First-principles data

With LDA, we obtain for IrCo$_{2}$ (P$\bar{3}$m1, no. 164) a net magnetic moment μ of 0.00 μ_B/atom. Calculations on MnHgF$_{2}$ (C2/m, no. 12) (+2% biaxial strain in the (001) plane) with PBEsol yield a net magnetic moment μ of 0.00 μ_B/atom. Calculations on Co$_{3}$PtCu$_{4}$ (P2/m, no. 10) (+1.6% biaxial strain in the (001) plane) with OFR2 yield a net magnetic moment μ of 0.68 μ_B/atom. Calculations on CoPt (P-3m1) (on the lattice of CoNi) with PBEsol+SOC yield a net magnetic moment μ of 0.94 μ_B/atom. When unstrained CoPt (tetragonal, P4/mmm) is measured, the saturation moment per atom is 1.18 μB.